* Al monomer on Ta(100): r2SCAN+rVV10 closest Ta separation at the energetically most favourable adsorption site 2.74 Å, had at the global-minimum site (zero at the clean surface's outermost atom) 1.47 Å, atoms-in-molecules (AIM) charge at the lowest-energy site 0.13 e, Hirshfeld spin moment (absolute value) of the adsorbed atom at its global-minimum adsorption site 0.00 μ_B